| crystal | space group | system | theory | result |
|---|---|---|---|---|
| Si3CO8 | C2, No. 5 | - | DFT-PBEsol | lattice parameter a 6.569 Å; b-axis lattice constant 6.560 Å; c 6.520 Å |
| WSiC2(11-20) surface | P63mc, No. 186 | slab thickness = 4.6 Å | PET-MAD-S 1.6 (machine-learned potential) | γ_surf 2.25 J/m2 |
| In3P2As(11-20) surface | P3m1, No. 156 | slab thickness = 8.4 Å | DFT-PBEsol | CBM depth below vacuum 4.00 eV |
| molybdenum tungsten oxide Mo3WO12 | P1, No. 1 | - | mBJ | reciprocal of the direction-averaged inverse hole effective mass 2.842 m_0 |